Simulation summary

- amorphous InGaZnO$_4$, O atom (bonded to 2 In and 2 Zn; 3.12 Å from the defect) at interstitial H (charge +1; as a hydroxyl; nearest metals Ga at 2.3 Å, Zn at 2.4 Å, Zn at 2.6 Å, In at 2.8 Å and In at 2.8 Å): HSE06 on r2SCAN geometries (remark: such values missed their lab check; a learned potential made the glass; includes a lasting rearrangement of the glass; the sign means little, as η is near 1) ¹⁷O C_Q 3.39 MHz